DFT results

GGA-PBE predicts that Ba2AgInO4 (P4/mmm, no. 123) has an elastic stiffness c11 of 143.6 GPa, an elastic stiffness c12 of 44.05 GPa, an elastic stiffness c13 of 42.07 GPa, an elastic stiffness c33 of 152.9 GPa and an elastic stiffness c44 of 2.14 GPa.